Calculated properties

Crystal & Symmetry & System & measured & Method & Remark & Calculated band gap [eV] \\
\hline
TiRh (11$\bar{2}$0) surface & P$\bar{6}$m2 & 5.7 Å slab & bulk TiRh (phase not stated): band gap 0 eV (a metal, no gap) & DFT (PBEsol) & - & 0.00 \\
alpha-lithium aluminium oxide (11$\bar{2}$0) surface & - & 8.5 Å slab & - & PBEsol+D3(BJ) & - & 3.57 \\
BaSrMn$_{2}$O$_{6}$ & P$\bar{6}$m2 & - & - & DFT (PBE) & not the ground state & 0.30 \\
ThCr2Si2-type LaCo$_{2}$P$_{2}$ (1 0 1) surface & - & 7.1 Å slab & bulk LaCo2P2 (I4/mmm): band gap 0 eV (a metal, no gap) & DFT (r2SCAN) & - & 0.00 \\